Calculated properties

[r²SCAN on HSE06 geometries] diamond cubic Si (Fd-3m, cubic), germanium on a lattice site next to a lattice vacancy (Ge(Si)–V(Si)), charge +1, spin 1/2, about Cs symmetry, nucleus: Si with 4 Si at 2.36 Å, 5.92 Å from the atom with the most spin (remark: sensitive to the k-mesh; the isotropic part lacks core polarization): isotropic ²⁹Si hyperfine coupling a = -13.0 MHz, axial ²⁹Si hyperfine coupling b (A∥ = a + 2b) = -2.09 MHz